Calculated properties

* Er2RuIr in Fm-3m: r2SCAN meta-GGA volume per atom 18.9 Å3/atom